Ge(111), with one H on each top Ge atom, etch step (*Ge)SiH(OH)2 → *GeH + Si(OH)2(g) (Si(OH)2 leaving), 1.25 nm² cell by r2SCAN+rVV10 (remark: this method missed its lab check on barriers; the group first parts from its back bond) → forward barrier height ΔE‡ 2.27 eV, activation barrier in the backward direction from an intermediate 0.62 eV
a-Nb2O5, reaction Nb-O + NH3 → Nb-NH2 + H-O of one molecule with one Nb-O bond, at one 1.86 Å bond picked for a low product, with the attacked Nb bonded to 5 O, and the leaving O to 2 Nb at an angle of 110° to the bond by PBE0-D3(BJ) on r2SCAN+rVV10 geometries (remark: barely checked against measurements; a learned potential made the glass; other bonds change too; probably about 0.2 eV too low, to judge by coupled cluster on molecules; the search is unsure in glasses with a metal; the attacked bond doesn't fully break) → E_act with respect to the molecule's most favorable state next to the bond 1.15 eV
H-terminated diamond(111) with a single H on every uppermost C atom, etch step (*C)3CH + HF(g) → (*C)3CF + H2(g) (HF replacing H), 0.88 nm² cell by HSE06-D3(BJ)//r2SCAN+rVV10 with a CCSD(T) cluster correction (remark: r2SCAN+rVV10 missed its lab check on barriers) → E_a (from the adsorbed state) 4.14 eV, transition state energy E_TS referenced to the free reactants 4.06 eV, backward activation energy E_a,b (adsorbed products as reference) 3.30 eV, overall barrier height (greatest energy of any state above any preceding one, desorption steps included) 4.14 eV
bare monoclinic ZrO2(001), etch step SF6(g) → F (on 2 Zr) + SF5 (on 1 O and 1 Zr) (SF6 breaking its S-F bond), 1.07 nm² cell by RPBE//r2SCAN+rVV10 (remark: not checked against measurements; a lower path may exist; the surface is metastable, as it has a lower form) → E_a from the adsorbed state 0.94 eV, apparent activation barrier relative to the separated reactants 1.32 eV, backward reaction barrier 2.91 eV, max_(i<j) (E_j − E_i) along the reaction path 1.32 eV
amorphous SiCN:H with a hydrogen content of 21 at.% (simulation cell Si46N32C26H28), reaction Si-N + H2 → Si-H + H-N of one molecule with one Si-N bond, at the bond with the lowest transition state found by rev-vdW-DF2 on r2SCAN+rVV10 geometries (remark: barely checked against measurements; the glass is a bond-switching model; this glass's gap and easiest reactions may be those of defects; probably about 0.2 eV too low, to judge by coupled cluster on molecules) → E_act with respect to the molecule's most favorable state next to the bond 0.87 eV
α-cristobalite SiO2(101) with 4.9 Q3 silanols per nm², etch step (*O)3Si(OH) + HF(g) + NH3(g) → (*O)2SiF(OH) + *OH + NH3(g) (HF breaking the Si-O back bond, with NH3 as the proton's relay), 1.63 nm² cell by RPBE//r2SCAN+rVV10 (remark: r2SCAN+rVV10 missed its lab check on barriers; a barrierless path may exist; a higher saddle may lie on the way; other bonds change too; the saddle covers only a later part of the step) → E_a from the adsorbed state 1.42 eV
bare InN(10-10) surface, reaction N2H4(g) → NH2* + NH2* (dissociative adsorption; NH2 goes to the N atom and NH2 to the In atom) at two top atoms that face each other across a trough (bare In and bare N), 1.61 nm² cell by HSE06-D3(BJ)//r2SCAN+rVV10 (remark: r2SCAN+rVV10 missed its lab check on barriers; a barrierless path may exist) → E_a from the adsorbed state 2.33 eV, relative energy of the transition state (zero = separated reactants) 0.52 eV, backward reaction barrier 2.32 eV
β-Si3N4(0001) with 6.0 NH2 and 6.0 NH per nm², reaction N-H* + TiF4 → N-TiF3* + HF (first ligand exchange), 1.50 nm² cell by RPBE//r2SCAN+rVV10 (remark: r2SCAN+rVV10 missed its lab check on barriers) → activation energy E_a measured from the adsorbed state 1.13 eV, transition state energy E_TS referenced to the non-interacting reactants 0.99 eV, reverse energy barrier from the product state before desorption 0.00 eV, overall kinetic barrier (largest E_later − E_earlier over all pairs of states, counting desorption) 1.14 eV
clean GaN(10-10), strained by −1.5% in its plane, reaction NH3(g) → NH2* + H* (dissociative adsorption; NH2 goes to the Ga atom and H to the N atom) at two bonded surface atoms (bare Ga and bare N), 1.28 nm² cell by rev-vdW-DF2//r2SCAN+rVV10 (remark: r2SCAN+rVV10 missed its lab check on barriers) → E_a from the adsorbed state 0.88 eV, relative energy of the transition state (zero = separated reactants) -0.68 eV
clean cobalt (0001) surface, reaction Ti(NMe2)3* → Ti(NMe2)2* + NMe2* (further dissociation; following Ti(NMe2)4 → Ti(NMe2)3* + NMe2*; the grafted Ti is bonded to three Co of the surface), 0.84 nm² cell by rev-vdW-DF2//r2SCAN+rVV10 (remark: not checked against measurements) → E_act 1.25 eV, backward reaction barrier 0.21 eV
ZnF2(110), ligand transfer F* + NbCl5 → Cl* + NbFCl4, which hands Cl to a top Zn atom (originally bonded to 5 F), 1.65 nm² cell by r2SCAN+rVV10 (remark: this method missed its lab check on barriers; a higher saddle may lie on the way; a lower path may exist; the saddle may be that of another motion) → E_a from the adsorbed state 0.68 eV, apparent activation barrier relative to the separated reactants -1.06 eV, transition-state energy relative to the adsorbed products 0.76 eV
adsorbate-free anatase TiO2(001), etch step *Ti + *OH + HCl(g) → *Ti-Cl + H2O(g) (HCl turning OH into H2O; once the site has reacted with 1 HCl), 1.28 nm² cell by ωB97M-V//r2SCAN+rVV10 (remark: not checked against measurements; a higher saddle may lie on the way; a lower path may exist; a spin crossing wasn't calculated; the path doesn't form the gaseous product; the saddle covers only a later part of the step; the surface is metastable, as it has a lower form) → E_a from the adsorbed state 0.02 eV, apparent activation barrier relative to the separated reactants -0.21 eV
Si0.5Ge0.5(100)-(2×1):H (one H per dimer atom), etch step (*Ge)2(*SiH)Ge• + SF6(g) → (*Ge)2(*SiH)GeF + SF5(g) (the dangling bond taking F from SF6), 1.22 nm² cell by rev-vdW-DF2//r2SCAN+rVV10 (remark: r2SCAN+rVV10 missed its lab check on barriers; one random arrangement of the alloy; semilocal DFT tends to lower or remove radicals' barriers) → E_a (from the adsorbed state) 0.09 eV, transition state energy E_TS referenced to the free reactants -0.13 eV, backward activation energy E_a,b (adsorbed products as reference) 0.97 eV, overall barrier height (greatest energy of any state above any preceding one, desorption steps included) 0.39 eV
clean tantalum (110) surface, reaction WCl4* → WCl3* + Cl* (further dissociation; following WCl5 → WCl4* + Cl*; the grafted W is bonded to four Ta of the surface), 1.23 nm² cell by rev-vdW-DF2//r2SCAN+rVV10 (remark: not checked against measurements; the starting surface has a lower form) → E_act 0.00 eV
silicon (110) passivated with hydrogen except at the sites involved, reaction SnH3* + H* → SnH2* + H2(g) (elimination from an adsorbed fragment; the group's H leaves with the other site's H) at two bonded surface atoms (Si-SnH3 and Si-H), 1.25 nm² cell by rev-vdW-DF2//r2SCAN+rVV10 (remark: not checked against measurements) → barrier height ΔE‡ 1.68 eV
clean copper (111) surface, reaction SiHMe3 → SiMe3* + H* (dissociative adsorption), 0.88 nm² cell by RPBE//r2SCAN+rVV10 (remark: r2SCAN+rVV10 missed its lab check on barriers) → E_a from the adsorbed state 0.52 eV, relative energy of the transition state (zero = separated reactants) 0.78 eV, backward reaction barrier 0.36 eV, ΔE‡_overall, largest rise from any state to a subsequent one 0.78 eV